Calculated properties

Task: estimate the DFT (r2SCAN) result for interstitial C in C [Fd-3m] (charge -1, D2 but nearly D2d symmetry, atom: the defect's C, with 3 C as neighbours).
Answer: Einstein wavenumber ν̃_E in the stiffest direction with the remaining atoms held fixed 1514 cm-1, single-atom vibrational frequency along the axis of intermediate stiffness with all other atoms frozen 1294 cm-1 and ν̃_E (softest axis, all other atoms fixed) 414 cm-1

Q: What does r2SCAN with a full core hole give for an O atom (neighbours Zn at 1.87 Å (which has 4 O), Ga at 1.95 Å (5 O), Zn at 2.07 Å (4 O), In at 2.28 Å (5 O); 2.17 Å from the defect) at an O vacancy (charge +2; the missing O was bonded to 1 In, 1 Ga and 2 Zn; nearest metals Zn at 1.9 Å, Ga at 2.0 Å, In at 2.0 Å, Zn at 2.7 Å and Zn at 3.7 Å) in amorphous In-Ga-Zn-O (In:Ga:Zn = 2:1:1) (1 eV broadening, energy scale calibrated to ZnO's measured peak) (remark: such values missed their lab check; a learned potential made the glass; includes a lasting rearrangement of the glass)?
A: The rising-edge energy at 0.25 Mb in the O K-edge absorption spectrum is 531.84 eV, the O K-edge absorption centroid position in the 528–548 eV window is 538.72 eV, the X-ray absorption peak energy Ep (O K edge, 1st of 2 peaks) is 534.7 eV and the photon energy of O K-edge absorption peak 2 of 2 is 545.1 eV.

Q: What does DFT (r2SCAN) give for a Te_{As} center in zinc-blende AlAs (in its lowest form at each charge) (remark: not checked against measurements)?
A: The isotropic elastic dipole in charge state +1 with the Fermi level at the VBM (positive for lattice expansion) is 5.5 eV.

Q: What does binary-encounter-Bethe (BEB) theory on G0W0 levels//ωB97X-D3(BJ) give for gaseous GaMe2Cl (name: chlorodimethylgallium) (remark: not checked against measurements)?
A: The total electron ionization cross section at 12 eV is 0.366 Å², the total electron ionization cross section at 15 eV is 1.80 Å², the total electron ionization cross section at 20 eV is 4.96 Å², the total electron ionization cross section at 30 eV is 9.07 Å², the total electron ionization cross section at 50 eV is 12.3 Å² and the total electron ionization cross section at 70 eV is 12.9 Å².

Task: estimate the DFT (r2SCAN) result for an O atom (bonded to 3 Ga; 3.00 Å from the defect) at an O vacancy holding one H (charge +1; as H on metal; the missing O was bonded to 2 Ga and 1 Zn; nearest metals Ga at 1.7 Å, Zn at 1.8 Å, Ga at 3.0 Å, Zn at 3.3 Å and Ga at 3.5 Å) in gallium zinc oxide (amorphous, 2 Ga per 1 Zn) (remark: not checked against measurements; a learned potential made the glass; without the cell's charged background, about 0.2 eV higher per unit of positive charge; with the core hole its sign may differ).
Answer: ΔEB(O 1s, initial state) with respect to the pristine-film O average -0.16 eV and initial-state O 1s core-level binding energy shift relative to the same atom in the defect-free structure 0.01 eV

Task: estimate the rev-vdW-DF2 result for the dissociative step H2* → 2 H* on the Ir(111) slab precovered to 2.5 Me-amd nm⁻² (1.61 nm² cell, Me-amd: N,N'-dimethylacetamidinate) (remark: this method missed its lab check on clean surfaces' barriers; the saddle is mainly another motion than the bond's breaking).
Answer: activation energy (Ea) relative to the adsorbed reactant state 0.23 eV, reverse barrier height, Eb,rev, from products at infinite separation on the surface 1.11 eV and ETS relative to the gas-phase reactant 0.13 eV

Q: What does LAK on r2SCAN geometries give for a Ga atom (bonded to 5 O; 3.64 Å from the defect) at an O vacancy (charge 0; the missing O was bonded to 1 In and 2 Ga; nearest metals Ga at 1.6 Å, In at 1.9 Å, Ga at 2.4 Å, Zn at 2.8 Å and In at 3.6 Å) in amorphous In-Ga-Zn-O (In:Ga:Zn = 1:2:1) (remark: such values missed their lab check; a learned potential made the glass; the sign means little, as η is near 1)?
A: The ⁷¹Ga NMR quadrupolar coupling parameter C_Q is 9.6 MHz.

Task: estimate the hybrid DFT (HSE06) result for Pt_{Si}–Ga_{Si} in Si-I (charge 0, spin 1/2, about Cs symmetry, nucleus: Ga with 3 Si at 2.39 to 2.41 Å and 1 Pt at 2.50 Å, part of the defect, 2.5 Å from the atom with the most spin) (remark: the isotropic part lacks core polarization).
Answer: gallium-69 hyperfine parameter along the principal axis of weakest coupling -36.1 MHz, gallium-69 hyperfine parameter along the principal axis of second-strongest coupling -43.9 MHz and gallium-69 hyperfine parameter along the principal axis of strongest coupling -48.4 MHz

Q: What does RPBE on r2SCAN+rVV10 geometries give for a shorted capacitor of wurtzite Al0.67Sc0.33N (0001) between Mo(110) electrodes (8 cation planes thick, ordered alloy with zigzag chains of the rarer cation, bcc Mo strained to fit the film, abrupt single-domain model, with W in place of the metal of the electrode's first plane at its top interface) (remark: not checked against measurements; such voltages were far off in lab checks, mostly with the wrong sign)?
A: The (φn^top − φn^bottom)/e at zero displacement field is -0.01 V.

Task: estimate the HSE06-D3(BJ)//r2SCAN+rVV10 result for the etch step *GaF2 + HF(g) → *GaF2-F + H (on 1 N) (HF splitting its H-F bond) on GaN(0001) with 0.75 ML F (relative to top-layer Ga) (1.05 nm² cell) (remark: not checked against measurements; other bonds change too; the polar slab has an unscreened field; the product isn't quite the equation's).
Answer: energy of the product relative to the separated reactants -0.28 eV

Q: What does LAK on r2SCAN geometries give for an In atom (bonded to 6 O; to 5 O without the defect; 2.70 Å from the defect) at interstitial H (charge +1; as a hydroxyl; nearest metals In at 2.6 Å, In at 2.6 Å, In at 2.6 Å, In at 2.7 Å and Zn at 2.8 Å) in amorphous In-Zn oxide (In:Zn = 2:1) (remark: such values missed their lab check, which had only other elements; a learned potential made the glass; includes a lasting rearrangement of the glass)?
A: The nuclear quadrupole interaction constant C_Q(¹¹⁵In) is 257 MHz.

Q: What does harmonic transition-state theory on RPBE//rev-vdW-DF2 give for MoCl4* + SiCl3* → MoCl3* + SiCl4* on Mo5Si3(110) (Si termination) (remark: close to its periodic image, so may depend on the cell's size; the barrier may be far too high, as the path may not begin at the reactant's lowest pose; the path's real top is probably higher; only an estimate, as no saddle converged)?
A: The lg(k_rev/s⁻¹) at 300 °C, site-normalised, unit coverages is -10.9.

Q: What does DD-PBE0 on HSE06 geometries give for V_{Si}–Ti_{Hf} in Hf1 O4 Si1 [#141] (charge -3, spin 1/2, about Cs symmetry, nucleus: Hf with 8 O at 1.92 to 2.36 Å, 4.5 Å from the atom with the most spin)?
A: The ∫(ρ↑ − ρ↓) dV over the atom's Voronoi cell is 0.001 electrons.

Task: estimate the r2SCAN+rVV10 result for the reaction Zn-O + HBr → Zn-Br + H-O of one molecule with one Zn-O bond in a-InGaZnO4 (at one 1.97 Å bond picked for a low product, with the attacked Zn bonded to 4 O, and the leaving O to 2 Zn and 2 In at angles of 84°, 113° and 166° to the bond) (remark: a learned potential made the glass; other bonds change too; the molecule falls apart with no barrier; the attacked bond doesn't fully break).
Answer: reaction-energy zero-point correction ΔZPE (free gas and pristine glass as reference) 0.18 eV

Q: What does HSE06 ΔSCF on r2SCAN+rVV10 geometries give for a C atom (in C12H10Co2O6; bonded to O and Co, and to N of the surface; one of 2 alike) of reacted dicobalt hexacarbonyl tert-butylacetylene (rearranged) on clean AlN(10-10) slab (coverage 0.59 per nm²) (remark: not checked against measurements; other products may be lower; less sure, as electrons probably drifted into a level that the hole pulls down)?
A: The core-level C 1s binding-energy shift (relative to C bonded to O and Co in gaseous CCTBA, a mean over 6 such atoms) is -1.17 eV.

Q: What does HSE06 on r2SCAN geometries give for W-doped MgZnO2 (Pmc2₁), 6.25% W_Zn, 1.3×10²¹ cm⁻³ (ordered alloy, periodic array of neutral dopants, at the undoped r2SCAN lattice, site symmetry 1, no spin-orbit coupling) (remark: not checked against measurements; another form is close in energy, and other methods may prefer it)?
A: The mean energy of the second-lowest majority-spin W d level in the conduction band relative to the VBM is 5.97 eV, the lower band edge of the next-to-lowest majority-spin W d level inside the conduction band, above EV is 5.88 eV, the highest energy of the second majority-spin W d-like level from the bottom in the conduction band above the top of the valence band is 6.09 eV, the occupied fraction of the second-lowest majority-spin W d-like level in the CB is 0.0 % and the localisation on W of the next-to-lowest majority-spin W d level in the conduction band is 52 %.